First-principles data

Formula & Case & Functional & Remark & Result \\
\hline
bare Mo(110) & B atom (bonded to 3 Cl, and to 3 Mo of the surface) of intact adsorbed BCl3, coverage 0.89 per nm² & RPBE ΔSCF on r²SCAN+rVV10 geometries & not checked against measurements; at best metastable, as a reacted form is lower & core-level B 1s binding-energy shift (relative to B bonded to 3 Cl in gaseous BCl3, after adding the adsorbate-free surface's work function) -3.56 eV \\
c-silicon & defect pair of substitutional boron and the lithium interstitial, charge 0, atom: B with 4 Si at 2.09 to 2.13 Å and 1 Li at 2.20 Å, part of the defect & HSE06 ΔSCF on r²SCAN geometries & such values missed their lab check, which had only other elements; one k-point can split like atoms by about 0.3 eV & core-level B 1s binding-energy shift (relative to B on Si's site at charge -1) 0.67 eV \\
cubic boron arsenide & silicon-for-arsenic substitution, charge -1, atom: B with 1 Si at 2.03 Å and 3 As at 2.07 Å, 2.0 Å from the defect & PBEsol ΔSCF on r²SCAN geometries & such values missed their lab check, which had only other elements & core-level B 1s binding-energy shift (relative to the perfect crystal) -1.05 eV \\
bare C54-TiSi2(001) & B atom (bonded to 3 Cl, and to Si of the surface) of intact adsorbed BCl3, coverage 0.64 per nm² & PBEsol ΔSCF on r²SCAN+rVV10 geometries & not checked against measurements; the thin slab distorts; the surface is metastable, as it has a lower form & core-level B 1s binding-energy shift (relative to B bonded to 3 Cl in gaseous BCl3, after adding the adsorbate-free surface's work function) -4.41 eV \\
hexagonal boron nitride & nitrogen monovacancy, at the measured lattice, charge +1, atom: B with 2 N at 1.41 to 1.42 Å, 1.5 Å from the defect & HSE06 ΔSCF on r²SCAN geometries & such values missed their lab check, which had only other elements & core-level B 1s binding-energy shift (relative to the perfect crystal) 1.67 eV \\
hydroxylated α-Al2O3(0001), with 15.3 bridging OH per nm² & B atom (bonded to 3 Br, and to O of the surface) of intact adsorbed BBr3, coverage 0.73 per nm² & PBEsol ΔSCF on r²SCAN+rVV10 geometries & not checked against measurements; a bond of the surface opens & core-level B 1s binding-energy shift (relative to B bonded to 3 Br in gaseous BBr3) -2.32 eV \\
alpha-germanium & defect pair of substitutional boron and the fluorine interstitial, at the measured lattice, charge 0, atom: B with 1 F at 1.50 Å and 3 Ge at 2.13 to 2.14 Å, part of the defect & HSE06 ΔSCF on r²SCAN geometries & such values missed their lab check, which had only other elements; one k-point can split like atoms by about 0.3 eV & core-level B 1s binding-energy shift (relative to B on Ge's site at charge -1) 1.41 eV \\
hydroxylated monoclinic HfO2(-111) surface (2.3 terminal OH/nm², 2.3 bridging OH/nm²) & B atom (bonded to 4 H and B; one of 2 alike) of intact adsorbed B2H6, adsorbed at a surface density of 0.76 × 10¹⁴ per cm² & HSE06 ΔSCF on r²SCAN+rVV10 geometries & not checked against measurements; at best metastable, as a reacted form is lower & core-level B 1s binding-energy shift (relative to B bonded to 4 H and B in gaseous B2H6) -1.16 eV \\
α-cristobalite SiO2(101) with 4.9 single silanols per nm² & B atom (in BClHO; bonded to O and Cl, and to O of the surface) of the adsorbed product of the step O-BCl2* + H2O → O-BCl(OH)* + HCl (earlier: BCl3 binds at O-H and loses Cl as HCl), coverage 0.61 per nm² & r²SCAN ΔSCF on r²SCAN+rVV10 geometries & not checked against measurements; the product may have lower forms & core-level B 1s binding-energy shift (relative to B bonded to 3 Cl in gaseous BCl3) -0.93 eV; initial-state part of the B 1s shift (relative to B bonded to 3 Cl in gaseous BCl3) -0.92 eV; final-state (screening) part of the B 1s shift (relative to B bonded to 3 Cl in gaseous BCl3) -0.01 eV \\
zinc-blende GeSi & boron-for-silicon substitution, an ordered alloy, charge -1, atom: B with 4 Ge at 2.14 to 2.15 Å, part of the defect & r²SCAN ΔSCF & such values missed their lab check, which had only other elements; metastable, as the same atoms form a lower defect; one k-point can split like atoms by about 0.3 eV & core-level B 1s binding-energy shift (relative to B on Ge's site at charge -1) 0.40 eV; initial-state part of the B 1s shift (relative to B on Ge's site at charge -1) 0.61 eV; final-state (screening) part of the B 1s shift (relative to B on Ge's site at charge -1) -0.21 eV \\
InGaZnO4 (amorphous, bare surface) & B atom (bonded to 3 Cl, and to O of the surface) of intact adsorbed BCl3, adsorbed at a surface density of 0.86 × 10¹⁴ per cm² & r²SCAN ΔSCF on r²SCAN+rVV10 geometries & not checked against measurements; one small patch, and a learned potential made the glass; partly dissociated, with a bond stretched by over 18%; at best metastable, as a reacted form is lower & core-level B 1s binding-energy shift (relative to B bonded to 3 Cl in gaseous BCl3) -1.02 eV; initial-state part of the B 1s shift (relative to B bonded to 3 Cl in gaseous BCl3) 0.33 eV; final-state (screening) part of the B 1s shift (relative to B bonded to 3 Cl in gaseous BCl3) -1.35 eV \\
pristine W(110) & B atom (bonded to 4 H and B) of intact adsorbed B2H6, adsorbed at a surface density of 0.88 × 10¹⁴ per cm² & RPBE ΔSCF on r²SCAN+rVV10 geometries & not checked against measurements; partly dissociated, with a bond stretched by over 18%; at best metastable, as a reacted form is lower & core-level B 1s binding-energy shift (relative to B bonded to 4 H and B in gaseous B2H6, after adding the adsorbate-free surface's work function) -3.33 eV \\
pristine Rh(111) & B atom (bonded to 3 Cl, and to Rh of the surface) of intact adsorbed BCl3, adsorbed at a surface density of 1.01 × 10¹⁴ per cm² & PBEsol ΔSCF on r²SCAN+rVV10 geometries & not checked against measurements; at best metastable, as a reacted form is lower & core-level B 1s binding-energy shift (relative to B bonded to 3 Cl in gaseous BCl3, after adding the adsorbate-free surface's work function) -3.55 eV \\
β-Si3N4(0001) with 6.0 NH2 and 6.0 NH per nm² & B atom (bonded to 3 C, and to N of the surface) of intact adsorbed BMe3, coverage 0.67 per nm² & HSE06 ΔSCF on r²SCAN+rVV10 geometries & not checked against measurements & core-level B 1s binding-energy shift (relative to B bonded to 3 C in gaseous BMe3) -3.79 eV \\
4H-silicon carbide & defect pair of a boron-for-silicon substitution and the hydrogen interstitial, 4H polytype, charge 0, on the Si site with 4 C at 1.89 to 1.90 Å, atom: B with 3 C at 1.65 Å, part of the defect & r²SCAN ΔSCF & such values missed their lab check, which had only other elements & core-level B 1s binding-energy shift (relative to B on Si's site at charge -1) 1.07 eV; initial-state part of the B 1s shift (relative to B on Si's site at charge -1) 0.94 eV; final-state (screening) part of the B 1s shift (relative to B on Si's site at charge -1) 0.13 eV \\
pristine Ru(0001) & B atom (in BH2; bonded to 2 H, and to 3 Ru of the surface) of the adsorbed product of the step BH3 → BH2* + H*, adsorbed at a surface density of 0.99 × 10¹⁴ per cm² & RPBE ΔSCF on r²SCAN+rVV10 geometries & not checked against measurements; the product may have lower forms & core-level B 1s binding-energy shift (relative to B bonded to 3 H in gaseous BH3, after adding the adsorbate-free surface's work function) -4.56 eV \\